With r2SCAN+rVV10, we obtain for a free-standing (010) slab of polar orthorhombic (Pca21) ZrO₂ with 6 cation layers (P ∥ c, 2 NH₃(ads) per face, 27 Å² cell) (remark: not checked against measurements) a mean cation Bader charge in cation layer 1 (counted from the surface, mean of both faces) of 2.65 e, a mean cation Bader charge in cation layer 2 (counted from the surface, mean of both faces) of 2.68 e and a mean cation Bader charge in cation layer 3 (counted from the surface, mean of both faces) of 2.68 e.
Calculations on a free-standing (101) slab of polar orthorhombic (Pca21) HfO₂ with 8 cation layers (polar direction c, O → 2 Cl exchanges at a density of 1 per 36 Å² per surface, face signs follow the as-cut polarization) with r2SCAN+rVV10 (remark: not checked against measurements; the film left that phase as it relaxed, and what it became depends on the search) yield a mean cation Bader charge in cation layer 1 (counted from the polarization's positive face) of 2.59 e, a mean cation Bader charge in cation layer 2 (counted from the polarization's positive face) of 2.64 e, a mean cation Bader charge in cation layer 3 (counted from the polarization's positive face) of 2.66 e, a mean cation Bader charge in cation layer 4 (counted from the polarization's positive face) of 2.66 e, a mean cation Bader charge in cation layer 5 (counted from the polarization's positive face) of 2.66 e and a mean cation Bader charge in cation layer 6 (counted from the polarization's positive face) of 2.66 e.